Calculated properties

PBEsol gives SnIn2 (Fm-3m) (on the lattice of AuIn2) an average nearest-neighbor distance of 2.834 angstrom and a Sn-site bond length averaged over the 8 nearest neighbours of 2.834 angstrom.

PBEsol gives RuWN (P4/nmm) (lattice parameters set to ZrWN values) an average nearest-neighbor distance of 2.070 angstrom and a mean distance between the Ru site and its first-shell neighbors of 2.039 angstrom.

PBEsol gives TiSiO4 (I-4m2) (uniaxial strain ∥ [110]: +2.4%, transverse dimensions constant) an average nearest-neighbor distance of 1.810 angstrom, a shortest Ti nearest-neighbour distance of 1.910 angstrom and a largest Ti–ligand distance in the first coordination shell of 2.020 angstrom.

PBEsol predicts that MgSe2 (Pa-3) (on the lattice of MgTe2) has an average nearest-neighbor distance of 2.611 angstrom and a Se-site bond length averaged over the 4 nearest neighbours of 2.835 angstrom.